First-principles data

r²SCAN+rVV10 predicts that glassy Sn15.9Ge8.9W5.4Al1.6O68.2 (remark: a learned potential made the glass) has an electronic dielectric constant of 3.77 and a static dielectric constant of 11.7. r²SCAN+rVV10 gives glassy Zn29.4Al14.2In2.3O54.1 (remark: a learned potential made the glass) an electronic dielectric constant of 3.53 and a static dielectric constant of 10.9. r²SCAN+rVV10 predicts that glassy Zn16.3Ga12.2Sn12.2O59.2 (remark: a learned potential made the glass) has an electronic dielectric constant of 4.01 and a static dielectric constant of 13.8. r²SCAN+rVV10 gives glassy Zn23.1Ga8.8W8O60.2 (remark: a learned potential made the glass) an electronic dielectric constant of 3.75 and a static dielectric constant of 12.3. r²SCAN+rVV10 gives glassy Zn22.2Hf11.1Mg11.1O55.6 (remark: a learned potential made the glass) an electronic dielectric constant of 3.84 and a static dielectric constant of 14.1. r²SCAN+rVV10 predicts that glassy Ta18.5Nb7.8Si2.6O71.1 (remark: a learned potential made the glass) has an electronic dielectric constant of 4.22 and a static dielectric constant of 21.3. r²SCAN+rVV10 predicts that glassy SnSe (atomic ratio Sn:Se = 7:93) (remark: a learned potential made the glass) has an electronic dielectric constant of 7.63 and a static dielectric constant of 10.0. r²SCAN+rVV10 predicts that glassy Zn35.1Sn9.9O55 (remark: a learned potential made the glass) has an electronic dielectric constant of 4.35 and a static dielectric constant of 14.7. r²SCAN+rVV10 gives glassy Si28.4Mg10.9B2.5O32N26.2 (remark: a learned potential made the glass) an electronic dielectric constant of 3.06 and a static dielectric constant of 7.70. r²SCAN+rVV10 predicts that amorphous Si92Mg8 oxide (remark: a learned potential made the glass; the cells have voids) has an electronic dielectric constant of 2.22 and a static dielectric constant of 4.33. r²SCAN+rVV10 gives glassy Si26.4Ge4.1Al3.4O66.1 (remark: a learned potential made the glass) an electronic dielectric constant of 2.18 and a static dielectric constant of 4.08. r²SCAN+rVV10 predicts that glassy Hf31.7Lu7.9O30.2N30.2 (remark: a learned potential made the glass) has an electronic dielectric constant of 5.91 and a static dielectric constant of 24.9. r²SCAN+rVV10 gives glassy In30.8Zr4.6Hf3.1O61.5 (remark: a learned potential made the glass) an electronic dielectric constant of 4.45 and a static dielectric constant of 18.2. r²SCAN+rVV10 predicts that glassy Si22.2K12.1B6.1O59.6 (remark: a learned potential made the glass) has an electronic dielectric constant of 2.21 and a static dielectric constant of 5.84. r²SCAN+rVV10 gives glassy Sn27.3Al7.3O65.5 (remark: a learned potential made the glass) an electronic dielectric constant of 4.01 and a static dielectric constant of 13.4. r²SCAN+rVV10 predicts that glassy Al13.2Ta10.5Ti10.1O66.2 (remark: a learned potential made the glass) has an electronic dielectric constant of 4.05 and a static dielectric constant of 16.5.